Calculated properties

tetragonal AgPbSeF (space group P4/nmm, No. 129), Ag_i⁰ center, simulation box of 32 atoms
functional: r2SCAN meta-GGA
largest displacement of a host atom: 0.616 Å